First-principles data

1. ordered CsK₀.₅Rb₀.₅HgTe (P4₂22): r2SCAN+D3(BJ) (remark: doubtful: it includes the strain energy of another functional's geometry) mixing energy relative to CsRbHgTe and CsKHgTe in the P4222 structure 8.115 meV atom⁻¹